Mn3FeAl4 (P4/mmm) | r2SCAN | shear modulus: 77 GPa | Young's modulus: 187 GPa
YNiAl3 (Pnma) | r2SCAN | shear modulus: 66 GPa | Young's modulus: 163 GPa
LiNi4Al8 (I4/mmm) | r²SCAN+rVV10 | shear modulus: 78 GPa | Young's modulus: 194 GPa
Y2TiN3 (Immm) | r2SCAN | shear modulus: 141 GPa | Young's modulus: 341 GPa
MnPd7P2 (I4/mmm) | r2SCAN | shear modulus: 53 GPa | Young's modulus: 143 GPa
Ag2InAlTe2Se2 (C2) | r²SCAN+rVV10 | shear modulus: 14 GPa | Young's modulus: 39 GPa
LiCuIrO4 (Imma) | r2SCAN | shear modulus: 43 GPa | Young's modulus: 112 GPa
ScZr2Bi (Cmcm) | r²SCAN+rVV10 | shear modulus: 38 GPa | Young's modulus: 99 GPa